First-principles data

When an O atom (bonded to 2 Ga and 1 Zn at 1.83 to 1.98 Å) (the higher in coupling of 2 such) in amorphous GaZnO_x (Ga/Zn = 2/1) (sample 2, generated by quenching, no defect introduced) is calculated with LAK on r2SCAN geometries (remark: such values missed their lab check; a learned potential made the glass), the ¹⁷O QCC (C_Q) is 5.09 MHz. We ran RPBE//r2SCAN+rVV10 on the ligand transfer F* + Hacac → acac* + HF, which hands acac to a top Al atom (originally bonded to 4 F and 2 O) on amorphous AlOF (a-AlOF) (1.39 nm² slab cell) (remark: not checked against measurements; one site of one small amorphous model; the starting site has a lower form) and found that its adsorption energy of the unreacted molecule (negative = exothermic) is -0.03 eV and its reaction energy ΔE = E(separated products) − E(separated reactants), lowest-energy surface structure found is 0.26 eV. When a vacancy of Mo in 2H-MoS2 (P63/mmc) (net spin 0 μB at charge 0 and 1 μB at charge -1) is calculated with DFT (r2SCAN) (remark: the spin is unsure; may be a broken-symmetry spin state; such values missed their lab check), the photoluminescence linewidth at 0 K for recombination of a conduction-band electron with the defect in charge state 0 is 0.04 eV. When an O atom (bonded to 4 In; 3.93 Å from the defect) at interstitial H (charge +1; as a hydroxyl; nearest metals In at 2.5 Å, In at 2.5 Å, In at 2.7 Å, In at 2.8 Å and In at 2.9 Å) in am-In<sub>2</sub>O<sub>3</sub> is calculated with DFT (r2SCAN) (remark: not checked against measurements; a learned potential made the glass; without the cell's charged background, about 0.2 eV higher per unit of positive charge; with the core hole its sign may differ), the initial-state O 1s core-level binding energy shift relative to the O average in the defect-free film is 0.63 eV and the ΔE<sub>B</sub>(O 1s, initial state) with respect to the same site in the defect-free cell is 0.12 eV. When B2* cracking to 2 atomic B* on a NiSi(111) slab with an Ni/Si mixed termination is calculated with harmonic transition-state theory on optB88-vdW//rev-vdW-DF2 (remark: the same calculation in rev-vdW-DF2 missed its lab check on barriers; the saddle has no imaginary mode on a rigid slab; the barrier may be too low, as DFT didn't follow the whole path), the log10 of the forward rate constant in s⁻¹ at 200 °C is 6.6, the log10 of the forward rate constant in s⁻¹ at 300 °C is 7.7, the log10 of the forward rate constant in s⁻¹ at 400 °C is 8.4 and the 300 °C reverse rate constant per site at unit coverages, log10(k/s⁻¹) is 2.7. When bis(N,N'-diisopropylacetamidinato)nickel adsorbed on α-cristobalite SiO2(101) with 4.9 single silanols per nm² (coverage 0.61 per nm², intact) is calculated with r2SCAN+rVV10, the surface preparation energy (distortion to the adsorption geometry) is 0.37 eV, the E(adsorbate in adsorbed geometry) − E(relaxed free adsorbate) is 0.36 eV, the adsorbate-surface interaction energy relative to the deformed fragments is -2.14 eV and the nonlocal dispersion contribution to the adsorption energy is -0.86 eV. When an In atom (bonded to 7 O; 3.68 Å from the defect) at an O vacancy holding one H (charge -1; as H on metal; the missing O was bonded to 2 In and 2 Zn; nearest metals Ga at 1.6 Å, In at 1.6 Å, Zn at 2.1 Å, Ga at 3.2 Å and Zn at 3.4 Å) in amorphous phase of In-Ga-Zn-O with 3:1:1 cation stoichiometry is calculated with HSE06 on r2SCAN geometries (remark: such values missed their lab check, which had only other elements; a learned potential made the glass; it may ionize in a larger cell; metals trap two of the electrons, and in HSE06 such forms are almost never as stable as charge +1; the sign means little, as η is near 1), the quadrupole coupling constant C_Q of ¹¹⁵In is -196 MHz. We ran r2SCAN ΔSCF on an In atom (neighbours O at 2.06, 2.12, 2.15, 2.17 and 2.23 Å; nearest metal In at 3.16 Å; 3.5 Å from the defect) at interstitial H (charge +1; as a hydroxyl; nearest metals In at 2.6 Å, In at 2.6 Å, In at 2.7 Å, In at 3.2 Å and In at 3.5 Å) in amorphous phase of In-Ga-Zn-O with 4:1:1 cation stoichiometry (remark: not checked against measurements; a learned potential made the glass; the structure isn't a minimum in HSE06; without the cell's charged background, about 0.2 eV higher per unit of positive charge) and found that its XPS chemical shift ΔE<sub>b</sub> of the In 3d level relative to its mean in the defect-free film is 0.10 eV. When an In atom (bonded to 6 O; 3.93 Å from the defect) at an O vacancy holding one H (charge +1; as H on metal; the missing O was bonded to 3 In and 1 Zn; nearest metals Zn at 1.9 Å, In at 2.0 Å, In at 2.4 Å, In at 2.4 Å and Ga at 3.5 Å) in amorphous InGaZnO4 is calculated with DFT (r2SCAN) (remark: not checked against measurements; a learned potential made the glass; without the cell's charged background, about 0.2 eV higher per unit of positive charge; with the core hole its sign may differ), the initial-state In 1s core-level binding energy shift relative to the In average in the defect-free film is 0.39 eV and the ΔE<sub>B</sub>(In 1s, initial state) with respect to the same site in the defect-free cell is 0.34 eV. We ran ωB97M(2)//PBE0-D3(BJ) on the gas-phase reaction CH3F → CH2F + H and found that its bond-breaking enthalpy at 298 K is 422.6 kJ mol⁻¹. We ran r2SCAN with spin–orbit coupling on RhSn<sub>4</sub> (I4<sub>1</sub>/acd) (r2SCAN lattice parameters and atomic positions) and found that its ballistic-limit conductance per cross-sectional area, current crossing the (001) plane is 0.265 ×10¹⁵ S/m², its ballistic-limit conductance per cross-sectional area, current crossing the (100) plane is 0.315 ×10¹⁵ S/m², its ballistic-limit conductance per cross-sectional area, current crossing the (110) plane is 0.327 ×10¹⁵ S/m², its ballistic-limit conductance per cross-sectional area, current crossing the (101) plane is 0.320 ×10¹⁵ S/m² and its ballistic-limit conductance per cross-sectional area, current crossing the (111) plane is 0.329 ×10¹⁵ S/m². We ran HSE06 (partly with r2SCAN force constants) + T-matrix and Boltzmann transport on Be on C's site in 4H-SiC (P63mc) (4H polytype, quasi-cubic (k) C site, charge -2, no free-carrier scattering, 1e20 defects/cm³, averaged over directions) (remark: the same calculation in r2SCAN missed its lab check on dopants that give free carriers; the defect's scattering is probably a little low; the change in the bonds probably reaches beyond the atoms calculated) and found that its lattice thermal conductivity κ<sub>L</sub> at 200 K is 525 W m-1 K-1, its lattice thermal conductivity κ<sub>L</sub> at 400 K is 202 W m-1 K-1 and its lattice thermal conductivity κ<sub>L</sub> at 600 K is 129 W m-1 K-1. When an H atom (neighbours Zn at 1.80 Å (which has 4 O), In at 2.29 Å (5 O), In at 2.41 Å (4 O); nearest O at 2.33 and 2.47 Å) with the most spin in its sphere at an O vacancy holding two H (charge +1; as two H on metals; the missing O was bonded to 3 In and 1 Zn; nearest metals In at 2.2 Å, In at 2.2 Å, In at 2.5 Å, Zn at 2.6 Å and In at 3.3 Å) in amorphous InZnO_x (In/Zn = 2/1) is calculated with HSE06 on r2SCAN geometries (remark: a learned potential made the glass; the structure isn't a minimum in HSE06; this form is never the stable one in HSE06), the spin-up minus spin-down s-electron count in the atomic PAW sphere is 0.238 electrons. We ran optB88-vdW//rev-vdW-DF2 on an adlayer of NH2 on N/Ti-terminated TiN(100) (1.07 nm² cell) (remark: not checked against measurements) and found that its integral formation energy per adsorbate at 0.9 nm⁻², NH<sub>3</sub>(g)/H<sub>2</sub>(g) references is -0.44 eV, its integral formation energy per adsorbate at 3.7 nm⁻², NH<sub>3</sub>(g)/H<sub>2</sub>(g) references is -0.49 eV, its integral formation energy per adsorbate at 5.6 nm⁻², NH<sub>3</sub>(g)/H<sub>2</sub>(g) references is -0.50 eV, its integral formation energy per adsorbate at 7.5 nm⁻², NH<sub>3</sub>(g)/H<sub>2</sub>(g) references is -0.49 eV, its integral formation energy per adsorbate at 9.3 nm⁻², NH<sub>3</sub>(g)/H<sub>2</sub>(g) references is -0.46 eV and its integral formation energy per adsorbate at 11.2 nm⁻², NH<sub>3</sub>(g)/H<sub>2</sub>(g) references is -0.42 eV. When Be on Ga's site in wurtzite GaN (P63mc) (charge -1, no free-carrier scattering, 1e20 defects/cm³, 300 K, relaxation-time approximation) is calculated with PBEsol (partly with r2SCAN force constants) + T-matrix and Boltzmann transport (remark: the same calculation in r2SCAN missed its lab check on dopants that give free carriers; the defect's scattering is probably a little low), the phonon frequency at 50% cumulative lattice thermal conductivity is 2.4 THz and the phonon mean free path at 50% cumulative thermal conductivity is 690 nm. We ran r2SCAN on HSE06 geometries on gold at a substitutional site complexed with fluorine in an interstitial position in diamond cubic silicon (Fd-3m) (charge +1, spin 1/2, about Cs symmetry, nucleus: Si with 4 Si at 2.35 to 2.36 Å, 3.69 Å from the atom with the most spin, mean of 2 alike) (remark: the isotropic part lacks core polarization) and found that its A<sub>iso</sub>(²⁹Si) is -17.6 MHz and its ²⁹Si anisotropic HFCC A<sub>aniso</sub> (A∥ = A<sub>iso</sub> + 2A_aniso) is -2.85 MHz. When a V_O defect in the vicinity of the interface between Al<sub>2</sub>O<sub>3</sub> and the Ga-terminated (001) surface of GaAs (1.1 Å into the amorphous Al2O3 from interface 1, the upper cation-terminated (001) face of GaAs against Al2O3, total charge +1, reaction: H in the O vacancy → the vacancy + H on a nearby anion) is calculated with r2SCAN + harmonic transition-state theory (remark: one path at one site in one model; only H's modes are counted; no tunnelling; not checked against measurements), the KIE (k<sub>H</sub>/k<sub>D</sub>) of the forward reaction at 125 °C is 1.9, the KIE (k<sub>H</sub>/k<sub>D</sub>) of the forward reaction at 400 °C is 1.6, the hydrogen-to-deuterium isotope effect on the backward reaction rate at 125 °C is 5.2 and the hydrogen-to-deuterium isotope effect on the backward reaction rate at 400 °C is 2.8. When an O atom (bonded to 2 In, 1 Ga and 1 Zn at 1.96 to 2.31 Å) in amorphous phase of In-Ga-Zn-O with 2:3:1 cation stoichiometry (sample 2, generated by quenching, no defect introduced) is calculated with LAK on r2SCAN geometries (remark: such values missed their lab check; a learned potential made the glass), the ¹⁷O QCC (C_Q) is 2.87 MHz. When boron incorporated on the hafnium sublattice in baddeleyite-type hafnium oxide (charge -1, C1 symmetry, local vibrational mode: the highest of 3) is calculated with HSE06 at r2SCAN's lattice (remark: its lab check passed, but had no case like this), the harmonic frequency ω is 1312 cm⁻¹. We ran harmonic transition-state theory on r2SCAN+rVV10//rev-vdW-DF2 on the reaction Co(iPr-dad)2* → Co(iPr-dad)* + iPr-dad* on Al/Co-terminated CoAl(110) (iPr-dad: 1,4-diisopropyl-1,4-diazabutadiene) (remark: the same calculation in rev-vdW-DF2 missed its lab check on barriers; the energy of spin polarization is rev-vdW-DF2's; may be off by tenths of an eV, from the treatment of spin; may be too high, as its change with spin is borrowed; DFT didn't follow the whole path; the slab's lower magnetic state isn't used) and found that its log10 of the forward rate constant in s⁻¹ at 200 °C is 4.7, its log10 of the forward rate constant in s⁻¹ at 300 °C is 6.5, its log10 of the forward rate constant in s⁻¹ at 400 °C is 7.7 and its 300 °C reverse rate constant per site at unit coverages, log10(k/s⁻¹) is -17.1. We ran DFT (r2SCAN) on Cl-for-Si substitution at the CSL interface of tetragonal MoSi<sub>2</sub>(110) and TiN(111) (N-terminated) (solute substitution for Si at a distance of 1.1 Å from the interface plane, one solute per 0.71 nm², 4:9 surface-cell coincidence, 0.1° rotation, strain on TiN 0.9% and 0.6%) (remark: not checked against measurements; an idealized interface, with no sites tried inside the TiN; the solute relaxes over 1 Å off that site) and found that its segregation energy relative to a substitutional site in bulk MoSi<sub>2</sub> (negative = favorable segregation) is -2.92 eV. We ran RPBE//r2SCAN+rVV10 on the reaction EtI → I* + C2H5* (EtI = iodoethane) on bare Ru(0001) surface (in-plane cell area 1.01 nm²) (remark: not checked against measurements) and found that its ΔE, separated reactants → adsorbed products is -1.50 eV. We ran LAK on r2SCAN geometries on germanium-doped P6₃mc ZnO with 1.39% substitution on the zinc sublattice (5.9×10²⁰ dopant atoms/cm³) (periodic dopants in the neutral charge state, lattice vectors of the r2SCAN-relaxed undoped host, spin-orbit effects omitted) (remark: the same calculation in HSE06 missed its lab check) and found that its calculated band-gap change ΔE<sub>g</sub> for jellium electron doping of the pure host to the same carrier concentration is -0.009 eV, its optical bandgap increase of the undoped host with as many excess electrons in a homogeneous neutralizing background is 1.314 eV, its Drude effective mass of the pure host with as many conduction electrons on a homogeneous positive background is 0.469 m_0 and its unscreened plasma frequency of the undoped host with the same number of electrons in a jellium background is 1.86 eV. We ran DFT (r2SCAN) on glide by [010] on the (001) slip plane of indium (I4/mmm) and found that its length of the slip vector, b is 3.235 Å. When an isolated pair of neutral C and F atoms (lowest electronic state found, relative to the separate atoms) is calculated with scalar-relativistic Hartree-Fock (remark: not checked against measurements), the energy relative to the separated atoms at R = 0.05 Å is 11174.3 eV, the energy relative to the separated atoms at R = 0.07 Å is 7157.1 eV, the energy relative to the separated atoms at R = 0.1 Å is 4291.7 eV, the energy relative to the separated atoms at R = 0.125 Å is 3021.2 eV, the energy relative to the separated atoms at R = 0.15 Å is 2216.7 eV and the energy relative to the separated atoms at R = 0.2 Å is 1303.3 eV. We ran LAK on r2SCAN geometries on an In atom (bonded to 5 O; to 6 O without the defect; 2.06 Å from the defect) at an O vacancy (charge 0; the missing O was bonded to 2 In and 1 Zn; nearest metals Zn at 1.7 Å, In at 1.7 Å, In at 2.1 Å, In at 3.2 Å and In at 3.4 Å) in amorphous InZnO_x (In/Zn = 1/1) (remark: such values missed their lab check, which had only other elements; a learned potential made the glass) and found that its quadrupole coupling constant C_Q of ¹¹⁵In is -250 MHz. We ran PBE0-D3(BJ)//ωB97X-D3(BJ) on gaseous HfF(NH2) (name: amidofluorohafnium) (remark: not checked against measurements; the spin-orbit correction may lower a closed shell slightly too much) and found that its vertical ionization potential is 7.06 eV, its first adiabatic ionization energy is 6.73 eV, its EA_v is 0.46 eV and its electron affinity E(optimized neutral) − E(optimized anion) is 0.49 eV. When the reaction N-H* + Hf(NEtMe)4 → N-Hf(NEtMe)3* + HNEtMe (first ligand exchange) on AlN(10-10), with one NH2 on each top Al and one H on each top N (0.93 nm² cell) is calculated with HSE06-D3(BJ)//r2SCAN+rVV10 (remark: not checked against measurements), the precursor-state adsorption energy before reaction (negative = bound) is -1.31 eV, the energy change on going from the separated reactants to the separated products is -0.87 eV, the energy change from the separated reactants to the separated products, at the energetically preferred site found is -1.18 eV, the reaction energy excluding product desorption (separated reactants to adsorbed products) is -0.93 eV and the E<sub>des</sub> (product) is 0.05 eV. When a Ga atom (neighbours O at 1.81, 1.88, 1.89 and 1.93 Å; nearest metal Ga at 3.01 Å; 4.31 Å from the defect) at an O vacancy (charge +1; the missing O was bonded to 3 Ga; nearest metals Ga at 1.7 Å, Ga at 1.9 Å, Ga at 2.5 Å, Ga at 3.0 Å and Ga at 3.5 Å) in am-Ga<sub>2</sub>O<sub>3</sub> is calculated with LAK on r2SCAN geometries (remark: not checked against measurements; a learned potential made the glass; the isotropic part lacks core polarization; this form is never the stable one in HSE06), the isotropic hyperfine coupling a<sub>iso</sub> of gallium-69 is 63.6 MHz, the ⁶⁹Ga hyperfine tensor eigenvalue closest to zero is 59.6 MHz, the principal value of A(⁶⁹Ga) with the second-largest magnitude is 60.2 MHz and the largest-magnitude principal value of the ⁶⁹Ga hyperfine tensor is 71.1 MHz. We ran DFT (r2SCAN) on wz-Al<sub>0.67</sub>Sc<sub>0.33</sub>N with a cation-site Ga concentration of 33.3% (0 GPa, one Sc<sub>16</sub>Al<sub>16</sub>Ga<sub>16</sub>N<sub>48</sub> quasirandom supercell, spatially uniform +P to −P switching through P6_3/mmc) (remark: the same calculation in r2SCAN+rVV10 missed its lab check; real films switch at far lower fields) and found that its forward intrinsic coercive field (maximum-slope estimate from the switching path) is 17.8 MV/cm and its E<sub>c</sub> (intrinsic, max. path slope, backward) is 18.2 MV/cm. When Sr<sub>3</sub>Al<sub>2</sub>Si<sub>2</sub> (Immm) (r2SCAN-optimized geometry with lattice parameters a < b < c) is calculated with r2SCAN with spin–orbit coupling, the ballistic-limit conductance per cross-sectional area, current crossing the (001) plane is 0.0467 ×10¹⁵ S/m², the ballistic-limit conductance per cross-sectional area, current crossing the (100) plane is 0.239 ×10¹⁵ S/m², the ballistic-limit conductance per cross-sectional area, current crossing the (010) plane is 0.176 ×10¹⁵ S/m², the ballistic-limit conductance per cross-sectional area, current crossing the (110) plane is 0.228 ×10¹⁵ S/m², the ballistic-limit conductance per cross-sectional area, current crossing the (101) plane is 0.234 ×10¹⁵ S/m² and the ballistic-limit conductance per cross-sectional area, current crossing the (011) plane is 0.172 ×10¹⁵ S/m². We ran DFT (r2SCAN) on ruthenium aluminide (Pm-3m) (stretched along [111] with all other stress components relaxed to a constant 2 GPa hydrostatic tension, stress and strain in excess of their hydrostatic values) (remark: run without spin, though a magnetic state lies lower at the highest stress; past the first instability in r2SCAN) and found that its frequency of the softest non-translational phonon mode in a small supercell under 15% tensile strain (negative values denote imaginary modes) is -1.51 THz.